Simulation summary

At the LAK on r2SCAN geometries level, InAlP₂ (P-4m2) with a substitutional Be concentration of 6.8×10²⁰/cm³ (6.25% of In lattice sites) (ordered alloy, periodic array of neutral dopants, at the undoped r2SCAN lattice, no spin-orbit coupling) (remark: the same calculation in HSE06 missed its lab check) shows a calculated doped-minus-undoped band gap difference using the host-like band edges of 0.012 eV.
According to HSE06 on r2SCAN+rVV10 geometries, 2H-MoS2 (P63/mmc) with V on 3.12% of the Mo sites (5.8×10²⁰ cm⁻³) (bulk layered crystal, periodic array of neutral dopants, at the undoped r2SCAN+rVV10 lattice, no spin-orbit coupling) (remark: this method missed its lab check) has a calculated doped-minus-undoped band gap difference using the host-like band edges of -0.095 eV.
According to HSE06 on r2SCAN geometries, crystalline BAs (F-43m) containing 6.25 S_As impurities per hundred As sites (2.3×10²¹ cm⁻³) (periodic array of neutral dopants, at the undoped r2SCAN lattice, no spin-orbit coupling) (remark: this method missed its lab check) has a calculated doped-minus-undoped band gap difference using the host-like band edges of -0.028 eV.
According to LAK on r2SCAN geometries, AlAs (F-43m) with Si on 6.25% of the Al sites (1.4×10²¹ cm⁻³) (periodic array of neutral dopants, at the undoped r2SCAN lattice, no spin-orbit coupling) (remark: the same calculation in HSE06 missed its lab check) has a calculated doped-minus-undoped band gap difference using the host-like band edges of -0.036 eV.
At the LAK on r2SCAN geometries level, bulk InSb (F-43m) in which 3.12% of the indium sites are occupied by cadmium (impurity density 4.5×10²⁰ cm⁻³) (periodic array of neutral dopants, at the undoped r2SCAN+rVV10 lattice, no spin-orbit coupling) (remark: the same calculation in HSE06 missed its lab check) shows a calculated doped-minus-undoped band gap difference using the host-like band edges of -0.005 eV.
At the HSE06 on r2SCAN geometries level, bulk CdTe (F-43m) in which 6.25% of the tellurium sites are occupied by antimony (impurity density 9.0×10²⁰ cm⁻³) (periodic array of neutral dopants, at the undoped r2SCAN+rVV10 lattice, no spin-orbit coupling) (remark: this method missed its lab check) shows a calculated doped-minus-undoped band gap difference using the host-like band edges of -0.140 eV.
At the r2SCAN on r2SCAN+rVV10 geometries level, 2H-MoS₂ (space group P63/mmc) doped with 2.3×10²¹ cm⁻³ oxygen occupying 6.25% of the sulfur sites (bulk layered crystal, periodic array of neutral dopants, at the undoped r2SCAN+rVV10 lattice, no spin-orbit coupling) (remark: the same calculation in HSE06 missed its lab check; other states lie between the host-like edges) shows a calculated doped-minus-undoped band gap difference using the host-like band edges of 0.003 eV.
According to TASK on r2SCAN+rVV10 geometries, hexagonal 2H-WSe₂ (P63/mmc) with Se sites 2.08% occupied by Cl (6.7×10²⁰ dopants/cm³) (bulk layered crystal, periodic array of neutral dopants, at the undoped r2SCAN+rVV10 lattice, no spin-orbit coupling) (remark: the same calculation in HSE06 missed its lab check) has a calculated doped-minus-undoped band gap difference using the host-like band edges of -0.027 eV.
At the LAK on r2SCAN geometries level, R3m InGaZnO₄ with Nb substituted for 4% of the Ga atoms (4.9×10²⁰ cm⁻³) (crystal with Ga and Zn in separate layers, periodic array of neutral dopants, at the undoped r2SCAN lattice, site symmetry m, no spin-orbit coupling) (remark: the same calculation in HSE06 missed its lab check) shows a calculated doped-minus-undoped band gap difference using the host-like band edges of 0.017 eV.
At the LAK on r2SCAN geometries level, bulk SiGe (F-43m) in which 3.12% of the germanium sites are occupied by beryllium (impurity density 7.3×10²⁰ cm⁻³) (ordered alloy, periodic array of neutral dopants, at the undoped r2SCAN lattice, no spin-orbit coupling) (remark: the same calculation in HSE06 missed its lab check) shows a calculated doped-minus-undoped band gap difference using the host-like band edges of -0.092 eV.
At the TASK on r2SCAN+rVV10 geometries level, hexagonal 2H-WS₂ (P63/mmc) with W sites 4.17% occupied by Tc (7.7×10²⁰ dopants/cm³) (bulk layered crystal, periodic array of neutral dopants, at the undoped r2SCAN+rVV10 lattice, site symmetry mm2, no spin-orbit coupling) (remark: not checked against measurements; another form is close in energy, and other methods may prefer it; other states lie between the host-like edges) shows a calculated doped-minus-undoped band gap difference using the host-like band edges of 0.041 eV.
According to LAK on r2SCAN geometries, Mo-doped Zn₂SnO₄ (P₄₁₂₂), 12.5% Mo_Sn, 1.5×10²¹ cm⁻³ (periodic array of neutral dopants, at the undoped r2SCAN lattice, no spin-orbit coupling) (remark: not checked against measurements; other states lie between the host-like edges) has a calculated doped-minus-undoped band gap difference using the host-like band edges of 0.162 eV.
At the LAK on r2SCAN geometries level, hexagonal wurtzite CdS (P6₃mc) containing 5.5×10²⁰ In per cm³ on Cd sites, 2.78% of them (periodic array of neutral dopants, at the undoped r2SCAN+rVV10 lattice, no spin-orbit coupling) (remark: the same calculation in HSE06 missed its lab check) shows a calculated doped-minus-undoped band gap difference using the host-like band edges of -0.065 eV.
At the HSE06 on r2SCAN geometries level, Si-substituted cubic BN (F-43m) ([Si] = 2.7×10²¹ cm⁻³, 3.12% of N sites) (periodic array of neutral dopants, at the undoped r2SCAN lattice, site symmetry 3m, no spin-orbit coupling) (remark: not checked against measurements; another form is close in energy, and other methods may prefer it; other states lie between the host-like edges) shows a calculated doped-minus-undoped band gap difference using the host-like band edges of 0.418 eV and an energy separation of filled and empty bands in the doped crystal at the calculated k-points of 1.259 eV.
At the LAK on r2SCAN geometries level, InAs (F-43m) with Hg on 6.25% of the In sites (1.1×10²¹ cm⁻³) (periodic array of neutral dopants, at the undoped r2SCAN+rVV10 lattice, no spin-orbit coupling) (remark: the same calculation in HSE06 missed its lab check) shows a calculated doped-minus-undoped band gap difference using the host-like band edges of -0.142 eV.
According to LAK on r2SCAN geometries, fluorine-doped TiO₂ in the anatase (I41/amd) structure (F on 0.781% of O sites, 4.6×10²⁰ F atoms per cm³) (periodic array of neutral dopants, at the undoped r2SCAN lattice, no spin-orbit coupling) (remark: the same calculation in HSE06 missed its lab check) has a calculated doped-minus-undoped band gap difference using the host-like band edges of 0.038 eV.
According to LAK on r2SCAN geometries, ZnO (P63mc) with Tl on 6.25% of the Zn sites (2.6×10²¹ cm⁻³) (periodic array of neutral dopants, at the undoped r2SCAN lattice, no spin-orbit coupling) (remark: the same calculation in HSE06 missed its lab check) has a calculated doped-minus-undoped band gap difference using the host-like band edges of -0.754 eV.
At the TASK on r2SCAN geometries level, Al-doped Zn₂SnO₄ (P₄₁₂₂) with 3.12% of the Zn sites substituted (7.7×10²⁰ cm⁻³) (periodic array of neutral dopants, site beside 6 O, at the undoped r2SCAN lattice, no spin-orbit coupling) (remark: the same calculation in HSE06 missed its lab check) shows a calculated doped-minus-undoped band gap difference using the host-like band edges of -0.050 eV.
According to LAK on r2SCAN geometries, bulk SiGe (F-43m) in which 3.12% of the germanium sites are occupied by vanadium (impurity density 7.3×10²⁰ cm⁻³) (ordered alloy, periodic array of neutral dopants, at the undoped r2SCAN lattice, no spin-orbit coupling) (remark: the same calculation in HSE06 missed its lab check) has a calculated doped-minus-undoped band gap difference using the host-like band edges of 0.107 eV.
According to HSE06 on r2SCAN geometries, InN (P63mc) with Ge on 2.78% of the In sites (8.9×10²⁰ cm⁻³) (periodic array of neutral dopants, at the undoped r2SCAN lattice, no spin-orbit coupling) (remark: this method missed its lab check) has a calculated doped-minus-undoped band gap difference using the host-like band edges of -0.110 eV.
At the r2SCAN on r2SCAN+rVV10 geometries level, 2H-WS₂ (space group P63/mmc) doped with 2.3×10²¹ cm⁻³ iodine occupying 6.25% of the sulfur sites (bulk layered crystal, periodic array of neutral dopants, at the undoped r2SCAN+rVV10 lattice, no spin-orbit coupling) (remark: the same calculation in HSE06 missed its lab check) shows a calculated doped-minus-undoped band gap difference using the host-like band edges of -0.261 eV.
At the TASK on r2SCAN geometries level, bulk InP (F-43m) in which 1.56% of the indium sites are occupied by thallium (impurity density 3.1×10²⁰ cm⁻³) (periodic array of neutral dopants, at the undoped r2SCAN+rVV10 lattice, no spin-orbit coupling) (remark: the same calculation in HSE06 missed its lab check) shows a calculated doped-minus-undoped band gap difference using the host-like band edges of -0.058 eV.
According to HSE06 on r2SCAN geometries, crystalline GaAs (F-43m) containing 6.25 Sb_As impurities per hundred As sites (1.4×10²¹ cm⁻³) (periodic array of neutral dopants, at the undoped r2SCAN lattice, no spin-orbit coupling) (remark: this method missed its lab check) has a calculated doped-minus-undoped band gap difference using the host-like band edges of 0.006 eV.
According to LAK on r2SCAN geometries, Hf-doped Zn₂SnO₄ (P₄₁₂₂), 25% Hf_Sn, 3.1×10²¹ cm⁻³ (periodic array of neutral dopants, at the undoped r2SCAN lattice, no spin-orbit coupling) (remark: the same calculation in HSE06 missed its lab check) has a calculated doped-minus-undoped band gap difference using the host-like band edges of 0.300 eV.
According to r²SCAN, 4H-SiC:Al (P63mc, 0.781% of C sites, [Al] = 3.8×10²⁰ cm⁻³) (periodic array of neutral dopants, site beside 4 Si (quasi-cubic), at the undoped r2SCAN lattice, site symmetry 3m, no spin-orbit coupling) (remark: not checked against measurements; another form is close in energy, and other methods may prefer it) has a calculated doped-minus-undoped band gap difference using the host-like band edges of 0.059 eV.
At the r²SCAN level, α-Ga₂O₃ (R-3c) with a 6.25% Ge fraction on the Ga sublattice (2.6×10²¹ cm⁻³) (periodic array of neutral dopants, at the undoped r2SCAN lattice, no spin-orbit coupling) (remark: the same calculation in HSE06 missed its lab check) shows a calculated doped-minus-undoped band gap difference using the host-like band edges of -0.195 eV.
According to r²SCAN, bulk Ge (Fd-3m) containing Se_Ge defects at a site fraction of 0.781% (3.4×10²⁰ cm⁻³) (periodic array of neutral dopants, at the undoped r2SCAN lattice, no spin-orbit coupling, conduction band edge taken at L) (remark: not checked against measurements; the band edge that is followed isn't the host's outermost in this method; its carriers are neither clearly free nor bound) has a calculated doped-minus-undoped band gap difference using the host-like band edges of -0.025 eV.
At the HSE06 on r2SCAN geometries level, bulk ZnSe (F-43m) in which 3.12% of the selenium sites are occupied by chlorine (impurity density 6.9×10²⁰ cm⁻³) (periodic array of neutral dopants, at the undoped r2SCAN lattice, no spin-orbit coupling) (remark: this method missed its lab check) shows a calculated doped-minus-undoped band gap difference using the host-like band edges of -0.081 eV.
According to HSE06 on r2SCAN+rVV10 geometries, 2H-WSe2 (P63/mmc) with Mo on 4.17% of the W sites (6.7×10²⁰ cm⁻³) (bulk layered crystal, periodic array of neutral dopants, at the undoped r2SCAN+rVV10 lattice, no spin-orbit coupling) (remark: this method missed its lab check) has a calculated doped-minus-undoped band gap difference using the host-like band edges of -0.004 eV.
According to r²SCAN, Zr-substituted cubic SrTiO₃ (Pm-3m) ([Zr] = 1.0×10²¹ cm⁻³, 6.25% of Ti sites) (periodic array of neutral dopants, at the undoped r2SCAN lattice, no spin-orbit coupling) (remark: the same calculation in HSE06 missed its lab check; forms that distort the whole host were lower) has a calculated doped-minus-undoped band gap difference using the host-like band edges of 0.065 eV.
At the r²SCAN level, CdTe (F-43m) with In on 1.56% of the Cd sites (2.3×10²⁰ cm⁻³) (periodic array of neutral dopants, at the undoped r2SCAN+rVV10 lattice, no spin-orbit coupling) (remark: the same calculation in HSE06 missed its lab check) shows a calculated doped-minus-undoped band gap difference using the host-like band edges of -0.064 eV.
At the TASK on r2SCAN geometries level, hexagonal wurtzite CdS (P6₃mc) containing 2.8×10²⁰ Cl per cm³ on S sites, 1.39% of them (periodic array of neutral dopants, at the undoped r2SCAN+rVV10 lattice, no spin-orbit coupling) (remark: the same calculation in HSE06 missed its lab check) shows a calculated doped-minus-undoped band gap difference using the host-like band edges of -0.031 eV.